Computed values

gaseous Cr(CO)5(PH3) (name: pentacarbonyl(phosphine)chromium) was studied in ωB97M-V//ωB97X-D3(BJ), where its C 2p share of the extra electron's orbital in the fragmented anion equals 38 %, its Cr 3d share of the extra electron's orbital in the fragmented anion equals 28 %, its O 2p share of the extra electron's orbital in the fragmented anion equals 18 %, its P 3p share of the extra electron's orbital in the fragmented anion equals 6 %, its share of the extra electron's orbital in the fragmented anion that lies outside the free atoms' occupied shells equals 6 % and its root-mean-square radius of the extra electron's orbital in the fragmented anion equals 2.2 Å.